Simulation summary

We ran r2SCAN, with independent particles on Tb2CoGa8 in P4/mmm and found that its film's extinction coefficient k at 193 nm is 2.39 and its film's refractive index n at 193 nm is 1.25.

When CrScSr2AsO3 in #129 is calculated with r2SCAN, with independent particles, the film's extinction coefficient k at 193 nm is 1.37, the film's refractive index n at 193 nm is 2.29 and the thickness for an optical density of 3 at 193 nm is 76 nm.

We ran r2SCAN with the gap of HSE06, with independent particles on Er2Na2B2TeO10 in #14 and found that its film's extinction coefficient k at 193 nm is 0.28 and its film's refractive index n at 193 nm is 1.97.

When GdCr3(BO3)4 in R32 is calculated with r2SCAN+U with the gap of HSE06, with independent particles, the film's extinction coefficient k at 193 nm is 0.22 and the film's refractive index n at 193 nm is 2.27.

We ran r2SCAN+rVV10 with the gap of HSE06, with independent particles on half-Heusler PtHoSb and found that its film's extinction coefficient k at 193 nm is 2.17, its film's refractive index n at 193 nm is 2.28 and its thickness for an optical density of 3 at 193 nm is 48 nm.

We ran r2SCAN with the gap of HSE06, with independent particles on Si2BP in #122 and found that its film's extinction coefficient k at 193 nm is 3.30 and its film's refractive index n at 193 nm is 2.11.

When Ba3MgSi8 in R32 is calculated with r2SCAN, with independent particles, the film's extinction coefficient k at 193 nm is 2.15 and the film's refractive index n at 193 nm is 0.87.

When rhombohedral Sb2Te3 in #166 is calculated with r2SCAN+rVV10 with the gap of HSE06, with independent particles, the film's extinction coefficient k at 193 nm is 1.21 and the film's refractive index n at 193 nm is 1.27.

We ran r2SCAN, with independent particles on InCo2Y in #51 and found that its film's extinction coefficient k at 193 nm is 1.84, its film's refractive index n at 193 nm is 1.24 and its thickness for an optical density of 3 at 193 nm is 60 nm.

When Bi2CdBa2 in #36 is calculated with r2SCAN+rVV10 with the gap of HSE06, with independent particles, the film's extinction coefficient k at 193 nm is 1.78 and the film's refractive index n at 193 nm is 0.99.

When Fe2C in #58 is calculated with r2SCAN+rVV10, with independent particles, the film's extinction coefficient k at 193 nm is 2.55 and the film's refractive index n at 193 nm is 1.72.

We ran r2SCAN+U with the gap of HSE06, with independent particles on NiZnGeO4 in #91 and found that its film's extinction coefficient k at 193 nm is 0.42 and its film's refractive index n at 193 nm is 2.23.